According to HSE, neutral V(O) (site 10 of 12) in W2CrTeO12 (space group P1, no. 1) (cell size N_atoms = 32) has a computed largest energy gap near the Fermi level of 2.417 eV and a computed gap between the highest occupied and lowest unoccupied levels of 2.417 eV.
At the HISS level, neutral V(Te) in Rb2TeBr4I2 (space group I4/m, no. 87) (cell size N_atoms = 36) shows a computed largest energy gap near the Fermi level of 2.058 eV and a computed gap between the highest occupied and lowest unoccupied levels of 2.058 eV.
At the GGA-PBEsol level, neutral V(As) in a sheet of AsSeCl (cell size N_atoms = 36) shows a computed largest energy gap near the Fermi level of 1.612 eV and a computed gap between the highest occupied and lowest unoccupied levels of 0.000 eV.
At the HSE level, Sn(Ge) (9-fold site) in Ta4Pt5Ge5 (space group P1, no. 1) (site fraction 1/10) shows a computed largest energy gap near the Fermi level of 1.625 eV and a computed gap between the highest occupied and lowest unoccupied levels of 1.625 eV.
According to HSE, Cr substituting for Ta in Ta2O5 (space group Pmmn) (6.25% Cr) has a computed largest energy gap near the Fermi level of 2.363 eV, a computed gap between the highest occupied and lowest unoccupied levels of 2.363 eV and a net magnetic moment of the simulation cell (spin only) of 1 μ_B. When undoped Ta2O5 (phase not stated) is measured, the band gap is 3.9 eV.
According to HISS, neutral Sn(Sr) in SrLaFeSnO6 (space group Pc, no. 7) (cell size N_atoms = 40) (remark: not the ground state) has a computed largest energy gap near the Fermi level of 3.113 eV, a computed gap between the highest occupied and lowest unoccupied levels of 3.113 eV, a net magnetic moment of the simulation cell (spin only) of 20 μ_B and a largest on-site spin moment of 4.248 μ_B.
At the M06-SX level, a neutral Al vacancy (site 3 of 3) in In4Al3P5Sb2 (space group Cm) (42-atom cell) (remark: doubtful) shows a computed largest energy gap near the Fermi level of 0.632 eV and a net magnetic moment of the simulation cell (spin only) of 1 μ_B.
According to HSE, Ge(Ni) (site 3 of 3) in Ba6Ni5O15 (space group R32, no. 155) (site fraction 1/5) has a computed largest energy gap near the Fermi level of 2.611 eV, a computed gap between the highest occupied and lowest unoccupied levels of 2.611 eV, a net magnetic moment of the simulation cell (spin only) of 2 μ_B and a largest on-site spin moment of 1.698 μ_B.